GaTiVO6 in P42nm, no. 102; r2SCAN shifted to the HSE06 gap; calculated onset–gap separation (E_onset − E_gap) 0.46 eV; lowest photon energy with direct absorption coefficient α_dir ≥ 10 μm⁻¹ 3.11 eV; direct optical absorption coefficient α at λ = 589 nm 0.00 per μm; theoretical maximum power conversion efficiency of a 0.5 μm thick solar cell from direct absorption 6.4 %
V2WSe4S2 in P3m1, no. 156; r2SCAN+rVV10; electron effective mass in the ab plane 0.64 m_e
C14 TaV2; DFT (r2SCAN); smallest vanadium–vanadium separation d_min 2.49 Å; minimum tantalum–vanadium bond distance d_min 2.89 Å
Zr2MnZn6 in P-3m1, no. 164; DFT (r2SCAN); mean Bader charge on zirconium atoms 1.42 e; mean Bader charge on manganese atoms 0.16 e; mean Bader charge on zinc atoms -0.50 e